DFT results

formula; case; method; remark; ⁵⁵Mn NQCC (eQV_zz/h) [MHz]
GaN (gallium nitride); pair made of Ga-site Mn and Ga-site Si (Mn_Ga–Si_Ga), charge +1, spin 2, about Cs symmetry, nucleus: Mn with 4 N at 1.94 to 2.09 Å, part of the defect and with the most spin; DD-PBE0 on HSE06 geometries; not checked against measurements; 46.4